Simulation summary

An O atom (bonded to 2 In and 1 Zn at 1.99 to 2.09 Å) in InGaZnO$_4$ quenched into the amorphous state at 270 K ps⁻¹ (pristine, quenched model 7) was studied in HSE06 on r2SCAN geometries (remark: such values missed their lab check; a learned potential made the glass), where its quadrupole coupling C_Q of ¹⁷O equals 6.31 MHz. Within DFT (r2SCAN), an O atom (bonded to 3 In and 1 Zn at 2.07 to 2.20 Å) in amorphous indium gallium zinc oxide with an atomic ratio of In:Ga:Zn = 4:1:1 (pristine, quenched model 4) (remark: such values missed their lab check; a learned potential made the glass) is found to have a quadrupole coupling C_Q of ¹⁷O of -2.72 MHz and a field-gradient asymmetry η of 0.80. An O atom (bonded to 2 Ga and 1 Zn; 3.86 Å from the defect) at interstitial H (charge +1; as a hydroxyl; nearest metals In at 2.5 Å, In at 2.7 Å, Ga at 3.0 Å, In at 3.2 Å and In at 3.3 Å) in amorphous indium gallium zinc oxide with an atomic ratio of In:Ga:Zn = 1:4:1 was studied in LAK on r2SCAN geometries (remark: such values missed their lab check; a learned potential made the glass), where its quadrupole coupling C_Q of ¹⁷O equals 4.90 MHz. An O atom (bonded to 3 In; 3.03 Å from the defect) at an O vacancy holding two H (charge 0; as two H on metals; the missing O was bonded to 4 In; nearest metals In at 2.0 Å, In at 2.2 Å, In at 2.3 Å, In at 2.6 Å and In at 3.7 Å) in non-crystalline In$_2$O$_3$ was studied in HSE06 on r2SCAN geometries (remark: such values missed their lab check; a learned potential made the glass), where its quadrupole coupling C_Q of ¹⁷O equals 4.25 MHz. Within DFT (r2SCAN), an O atom (bonded to 1 In and 2 Ga; 2.36 Å from the defect) at interstitial H (charge -1; as a hydroxyl; nearest metals Zn at 2.4 Å, Zn at 2.4 Å, Ga at 3.1 Å, In at 3.4 Å and Ga at 3.4 Å) in amorphous indium gallium zinc oxide with an atomic ratio of In:Ga:Zn = 1:1:4 (remark: such values missed their lab check; a learned potential made the glass; metals trap two of the electrons, and in HSE06 such forms are almost never as stable as charge +1) is found to have a quadrupole coupling C_Q of ¹⁷O of 4.40 MHz and a field-gradient asymmetry η of 0.61. An O atom (bonded to 2 In and 2 Zn; 2.76 Å from the defect) at an O vacancy (charge +2; the missing O was bonded to 2 In, 1 Ga and 1 Zn; nearest metals Zn at 2.2 Å, Ga at 2.4 Å, In at 2.4 Å, In at 2.6 Å and Zn at 3.5 Å) in amorphous indium gallium zinc oxide with an atomic ratio of In:Ga:Zn = 2:1:1 was studied in HSE06 on r2SCAN geometries (remark: such values missed their lab check; a learned potential made the glass), where its quadrupole coupling C_Q of ¹⁷O equals 1.80 MHz. An O atom (bonded to 3 In; 3.40 Å from the defect) at interstitial H (charge +1; as a hydroxyl; nearest metals Zn at 2.3 Å, In at 2.6 Å, In at 2.7 Å, In at 2.8 Å and In at 2.8 Å) in amorphous oxide of In and Zn in the atomic ratio 2:1 was studied in LAK on r2SCAN geometries (remark: such values missed their lab check; a learned potential made the glass), where its quadrupole coupling C_Q of ¹⁷O equals 4.39 MHz. An O atom (bonded to 2 Ga and 1 Zn; to 3 Ga and 1 Zn without the defect; 3.15 Å from the defect) at an O vacancy (charge 0; the missing O was bonded to 2 In, 1 Ga and 1 Zn; nearest metals In at 1.8 Å, In at 1.9 Å, Ga at 2.2 Å, Zn at 2.5 Å and Ga at 3.6 Å) in amorphous indium gallium zinc oxide with an atomic ratio of In:Ga:Zn = 1:3:2 was studied in HSE06 on r2SCAN geometries (remark: such values missed their lab check; a learned potential made the glass), where its quadrupole coupling C_Q of ¹⁷O equals -4.23 MHz. An O atom (neighbours Ga at 1.86 Å (which has 4 O), In at 2.12 Å (5 O), In at 2.37 Å (6 O); 2.2 Å from the defect) at an O vacancy (charge +2; the missing O was bonded to 2 In and 1 Ga; nearest metals Ga at 1.9 Å, In at 2.2 Å, In at 2.2 Å, In at 3.4 Å and In at 3.8 Å) in amorphous In-Ga-Zn oxide (In:Ga:Zn = 3:1:1) was studied in DFT (r2SCAN) (remark: such values missed their lab check; a learned potential made the glass; includes a lasting rearrangement of the glass), where its quadrupole coupling C_Q of ¹⁷O equals 4.90 MHz and its field-gradient asymmetry η equals 0.56. Within DFT (r2SCAN), an O atom (neighbours Zn at 1.94 Å (which has 4 O), Zn at 1.96 Å (4 O), Zn at 1.96 Å (4 O), In at 2.28 Å (6 O); 3.84 Å from the defect) at an O vacancy holding one H (charge +1; as H on metal; the missing O was bonded to 2 In and 2 Zn; nearest metals Zn at 2.0 Å, In at 2.2 Å, Zn at 2.2 Å, In at 2.3 Å and Ga at 3.7 Å) in amorphous In-Ga-Zn oxide (In:Ga:Zn = 5:1:6) (remark: such values missed their lab check; a learned potential made the glass) is found to have a quadrupole coupling C_Q of ¹⁷O of 1.57 MHz and a field-gradient asymmetry η of 0.66. An O atom (bonded to 1 In, 1 Ga and 1 Zn at 1.82 to 2.11 Å) in amorphous In-Ga-Zn oxide (In:Ga:Zn = 1:1:2) (defect-free, quenched sample 4) was studied in r2SCAN with semicore states (remark: such values missed their lab check; a learned potential made the glass), where its quadrupole coupling C_Q of ¹⁷O equals 5.04 MHz. Within DFT (r2SCAN), an O atom (bonded to 1 In and 2 Ga; 3.73 Å from the defect) at an O vacancy holding one H (charge -1; as H on metal; the missing O was bonded to 2 In and 2 Ga; nearest metals In at 1.5 Å, Zn at 1.7 Å, In at 2.3 Å, Ga at 2.8 Å and Ga at 3.7 Å) in amorphous In-Ga-Zn oxide (In:Ga:Zn = 4:2:3) (remark: such values missed their lab check; a learned potential made the glass; metals trap two of the electrons, and in HSE06 such forms are almost never as stable as charge +1; the sign means little, as η is near 1) is found to have a quadrupole coupling C_Q of ¹⁷O of 3.19 MHz and a field-gradient asymmetry η of 0.90. Within HSE06 on r2SCAN geometries, an O atom (bonded to 3 In and 1 Zn; to 4 In and 1 Zn without the defect; 3.34 Å from the defect) at an O vacancy (charge +2; the missing O was bonded to 4 In; nearest metals In at 2.1 Å, In at 2.2 Å, In at 2.4 Å, In at 2.8 Å and In at 3.6 Å) in amorphous oxide of In and Zn in the atomic ratio 5:1 (remark: such values missed their lab check; a learned potential made the glass) is found to have a quadrupole coupling C_Q of ¹⁷O of -1.37 MHz. Within DFT (r2SCAN), an O atom (neighbours Ga at 1.88 Å (which has 4 O), Zn at 2.07 Å (4 O), In at 2.25 Å (6 O), In at 2.37 Å (5 O); 2.31 Å from the defect) at an O vacancy (charge +2; the missing O was bonded to 2 In and 1 Zn; nearest metals In at 2.1 Å, In at 2.4 Å, Zn at 2.7 Å, Ga at 3.1 Å and Zn at 3.4 Å) in amorphous indium gallium zinc oxide with an atomic ratio of In:Ga:Zn = 2:1:2 (remark: such values missed their lab check; a learned potential made the glass) is found to have a quadrupole coupling C_Q of ¹⁷O of 3.14 MHz and a field-gradient asymmetry η of 0.29. Within HSE06 on r2SCAN geometries, an O atom (bonded to 2 Ga and 1 Zn; 3.46 Å from the defect) at interstitial H (charge -1; as a hydroxyl; nearest metals Ga at 2.4 Å, Ga at 2.4 Å, Zn at 2.9 Å, Ga at 2.9 Å and Ga at 3.3 Å) in amorphous Ga-Zn oxide (Ga:Zn = 5:1) (remark: such values missed their lab check; a learned potential made the glass; metals trap two of the electrons, and in HSE06 such forms are almost never as stable as charge +1) is found to have a quadrupole coupling C_Q of ¹⁷O of 6.06 MHz. An O atom (bonded to 2 In and 1 Ga; 3.81 Å from the defect) (the lower in coupling of 2 such) at an O vacancy holding two H (charge 0; as two H on metals; the missing O was bonded to 3 In; nearest metals In at 2.1 Å, In at 2.1 Å, In at 2.1 Å, Ga at 3.2 Å and Zn at 3.7 Å) in amorphous indium gallium zinc oxide with an atomic ratio of In:Ga:Zn = 1:2:1 was studied in DFT (r2SCAN) (remark: such values missed their lab check; a learned potential made the glass), where its quadrupole coupling C_Q of ¹⁷O equals 4.21 MHz and its field-gradient asymmetry η equals 0.26.